Computed values

Task: estimate the r²SCAN result for Ni2Lu3B2C3 (No. 139).
Answer: ΔEf -0.57 eV/atom

Task: estimate the GGA-PBE result for InRhEr (No. 189).
Answer: ΔEf -0.74 eV/atom

Q: What does r²SCAN give for Au2NpSi2 (No. 139)?
A: The maximum on-site magnetic moment is 3.84 μ_B and the abs((N_↑ − N_↓)/(N_↑ + N_↓)) at EF is 0.0 %.

Task: estimate the HSE result for RhSi3P3 (No. 8).
Answer: theoretical direct gap Eg^dir 1.98 eV